HSE06 ΔSCF on r2SCAN+rVV10 geometries predicts that an N atom (in C8H19MoN2S; bonded to C and Mo; one of 2 alike) of the adsorbed product of the step O-Mo(NtBu)2(NMe2)* + H2S → O-Mo(NtBu)2(SH)* + HNMe2 (earlier: Mo(NtBu)2(NMe2)2 binds at O-H and loses NMe2 as HNMe2) on α-cristobalite SiO2(101) with 4.9 single silanols per nm² (coverage 0.61 per nm²) (remark: not checked against measurements; the product may have lower forms) has a core-level N 1s binding-energy shift (relative to N bonded to C and Mo in gaseous Mo(NtBu)2(NMe2)2) of 0.92 eV.

r2SCAN ΔSCF on r2SCAN+rVV10 geometries gives an N atom (in C16H41HfN4; bonded to 2 C and Hf; one of 3 alike) of reacted Hf(NEt2)4 (turned into C16H41HfN4 (with H from the slab, on O)) on amorphous Al2O3 with a surface OH density of 7.2 nm⁻² (areal coverage of 0.45 per square nanometer) (remark: not checked against measurements; one small patch, and a learned potential made the glass; the surface is metastable, as it has a lower form; other products may be lower) a ΔBE(N 1s) relative to N bonded to 2 C and Hf in Hf(NEt2)4(g) of -0.30 eV, an initial-state part of the N 1s shift (relative to N bonded to 2 C and Hf in gaseous Hf(NEt2)4) of 0.16 eV and a final-state (screening) part of the N 1s shift (relative to N bonded to 2 C and Hf in gaseous Hf(NEt2)4) of -0.46 eV.

HSE06 ΔSCF on r2SCAN+rVV10 geometries gives an N atom (in C7H11HfN; bonded to 2 C and Hf, and to Hf of the surface) of the adsorbed product of the step O-H* + O-Hf(C5H5)(NMe2)2* → (O)2Hf(C5H5)(NMe2)* + HNMe2 (earlier: HfCp(NMe2)3 binds at O-H and loses NMe2 as HNMe2) on hydroxylated monoclinic HfO2(-111), with 2.3 terminal OH and 2.3 bridging OH per nm² (coverage 0.76 per nm²) (remark: not checked against measurements; the product may have lower forms) a core-level N 1s binding-energy shift relative to N bonded to 2 C and Hf in gaseous HfCp(NMe2)3, a mean over 3 such atoms of 0.29 eV.